When TS2 for cleavage of the In–N bond of the InN model cluster In(OH)2(H2O)-NH2 by HCl in water (3 further explicit waters, etchant at 1 mol/L, its parts already together, a path on which the metal first binds the new group; at this point: In-N breaks) is calculated with ωB97M-V/SMD//B3LYP-D4, the In-N Wiberg bond order (bond to the leaving group) is 0.08.

When aqueous-phase In(OH)2(H2O)-NHIn(OH)2(H2O) (before any attack on the bond shown by the dash) is calculated with ωB97M-V/SMD//B3LYP-D4, the In-N Wiberg bond order (bond to the leaving group) is 0.46, the q_IAO(central In) is 1.61 e, the intrinsic atomic orbital (IAO) charge of the departing nitrogen is -1.01 e, the HOMO energy level (E_HOMO) is -10.499 eV and the lowest unoccupied molecular orbital (LUMO) energy (state may be diffuse) is -0.056 eV.

When TS1 (InF2(H2O)-NHIn(OH)2(H2O) + HCl, In–N cleavage, InN cluster model, aq.) (3 further explicit waters, etchant at 1 mol/L, its parts already together, a path on which the metal first binds the new group; at this point: In-Cl forms) is calculated with ωB97M-V/SMD//B3LYP-D4, the In-N Wiberg bond order (bond to the leaving group) is 0.46, the q_IAO(central In) is 1.52 e, the intrinsic atomic orbital (IAO) charge of the departing nitrogen is -1.00 e and the In-Cl Wiberg bond order (forming bond) is 0.31.

We ran ωB97M-V/SMD//B3LYP-D4 on TS2 for cleavage of the In–N bond of the InN model cluster In(OH)2(H2O)-NH2 by H3PO4 in water (3 further explicit waters, etchant at 1 mol/L, a path on which the metal first binds the new group; at this point: In-O forms) and found that its In-N Wiberg bond order (bond to the leaving group) is 0.40, its q_IAO(central In) is 1.59 e, its intrinsic atomic orbital (IAO) charge of the departing nitrogen is -0.81 e and its In-O Wiberg bond order (forming bond) is 0.11.

We ran ωB97M-V/SMD//B3LYP-D4 on the transition state for acid hydrolysis of the In-N bond of InCl2(H2O)-NHIn(OH)2(H2O) (an InN cluster model) by H3O⁺ in water (3 further explicit waters, etchant at 1 mol/L, hydrolysis; at this point: In-N breaks and H transfer) and found that its In-N Wiberg bond order (bond to the leaving group) is 0.12, its q_IAO(central In) is 1.33 e and its intrinsic atomic orbital (IAO) charge of the departing nitrogen is -1.02 e.